compound  functional  length of the breaking Mo-C bond in the transition state [Å]  absolute value of the transition-state imaginary frequency, frozen slab [1/cm]  net Bader charge of the adsorbate at the transition state [e]  change in forward activation energy on including zero-point energy [eV]
breakdown of MoH(CO)2 already adsorbed on molybdenum (110) into MoH(CO)* and CO*  rev-vdW-DF2  2.98  69  -1.90  -0.01